Calculated properties

r²SCAN predicts that interstitial H at the coincidence interface of B20 CoSi(001) with bcc Ta(110) (most stable site, one solute atom per 1.15 nm², matched at 6:15 surface cells, rotated by 1°, Ta strained by 2.7% and -3.2%) (remark: an idealized interface, with no sites tried inside the Ta; the host has moments that may be an artifact; the interface was relaxed in a higher electronic state) has a shortest H-Ta distance from the solute of 1.95 Å, a net Bader charge of the H solute of -0.70 e and a Voronoi volume V$_{V}$ of solute H of 10.6 Å^3.